orthorhombic Sb<sub>2</sub>Se<sub>3</sub> (#62), Ni<sub>i</sub> defect by r2SCAN+rVV10 -> distance from the Ni atom to its nearest neighbour, Se (charge +2) 2.34 Å, distance from the Ni atom to its nearest neighbour, Se (charge +1) 2.32 Å, distance from the Ni atom to its nearest neighbour, Se (charge 0) 2.29 Å